Simulation summary

1. ErFe3Ge2 [P6/mmm, #191]: r²SCAN bulk elastic modulus 126 GPa
2. MgMnTiS4 [Imma, #74]: r²SCAN bulk elastic modulus 73 GPa